Calculated properties

PBEsol predicts that F_O (next to 3 Mg and 1 Zn) in orthorhombic MgO2Zn [Pmc2_1] (substituted fraction x = 1/16) has a calculated widest gap in the density of states around EF of 1.217 eV and a calculated E_LUMO − E_HOMO of 0.000 eV. In the lab, Mg0.5Zn0.5O (alloy) shows a band gap of 4.5 eV (film).
optB88-vdW gives tetragonal Se2TeZn3 [I-4m2] a calculated widest gap in the density of states around EF of 0.926 eV and a calculated E_LUMO − E_HOMO of 0.926 eV.
evGW@r²SCAN gives Ru_Ga in chalcopyrite AgGaS2 (substituted fraction x = 1/10) (remark: doubtful) a calculated widest gap in the density of states around EF of 0.704 eV and a calculated E_LUMO − E_HOMO of 0.704 eV. As measured, undoped AgGaS2 (chalcopyrite, I-42d) has a band gap of 2.64 eV (298 K, direct).
B3LYP predicts that Ge substituting for Sn in antiperovskite Ca3SnO [Pm-3m] (1 in 8) has a calculated widest gap in the density of states around EF of 0.875 eV and a calculated E_LUMO − E_HOMO of 0.875 eV.
r²SCAN gives Na_Y in beta-O7Si2Y2 (substituted fraction x = 1/6) a calculated widest gap in the density of states around EF of 5.209 eV and a calculated E_LUMO − E_HOMO of 0.039 eV.
HSE06 gives Te_Mo in layered hexagonal MgMoN2 (substituted fraction x = 1/8) a calculated widest gap in the density of states around EF of 0.465 eV and a calculated E_LUMO − E_HOMO of 0.465 eV.
r²SCANh predicts that tetragonal B4CeFe4 [P4_2/n] (remark: doubtful) has a calculated widest gap in the density of states around EF of 0.661 eV and a calculated E_LUMO − E_HOMO of 0.661 eV.
N12 predicts that V_O^{0} in tetragonal CsIrO4Rb2 [I-4m2] (periodic cell with 32 atoms) (remark: doubtful: the moment doesn't fit the electron count, so bands are partly filled on this k-mesh) has a calculated widest gap in the density of states around EF of 0.235 eV and a calculated E_LUMO − E_HOMO of 0.000 eV.
PBEsol predicts that cubic ClCuH3N [I2_13] has a calculated widest gap in the density of states around EF of 2.165 eV and a calculated E_LUMO − E_HOMO of 2.165 eV.
r²SCAN0 gives Te_S (site 4 of 4) in wurtz-kesterite Ag2S4SiZn (substituted fraction x = 1/16) a calculated widest gap in the density of states around EF of 3.638 eV and a calculated E_LUMO − E_HOMO of 3.638 eV. Measurements on undoped Ag2S4SiZn (monoclinic, Pc) find a band gap of 3.28 eV (direct).
HSE06 gives Mn_Si (site 2 of 5) in 15R-CSi (substituted fraction x = 1/20) (remark: doubtful) a calculated widest gap in the density of states around EF of 0.409 eV. When undoped CSi (15R, R3m) is measured, the band gap is 3.0 eV (indirect).
HSE06 predicts that Au_Zn (site 1 of 2) in tetragonal Cd2Se5Zn3 [I-4m2] (substituted fraction x = 1/9) has a calculated widest gap in the density of states around EF of 1.271 eV and a calculated E_LUMO − E_HOMO of 0.000 eV.